CaHI (P4/nmm) by r2SCAN+rVV10 → calculated difference between the minimum direct gap and the fundamental band gap of the freestanding monolayer 0.16 eV, single-layer E_vac − E_VBM (E_vac − E_F for a metal) 6.81 eV, vacuum level offset ΔE_vac between the two sides of an isolated layer 0.00 eV, calculated band gap increase from bulk to freestanding monolayer 0.71 eV, areal magnetization of an isolated monolayer 0 μB per nm²
RbZnSb (P213) by DFT-HSE06 → calculated min. direct gap 1.54 eV
Co2Pd2Cu (P41212) by DFT-r2SCAN → mass per unit volume 10.22 g/cc, energy above the convex hull of competing phases 94 meV atom⁻¹, cohesive energy (E_coh) 4.27 eV/atom, total DOS at the Fermi energy 0.84 per eV per atom
Ca2FeCrO4 (I4/mmm) by DFT-r2SCAN → mass per unit volume 4.31 g/cc, cohesive energy (E_coh) 5.39 eV/atom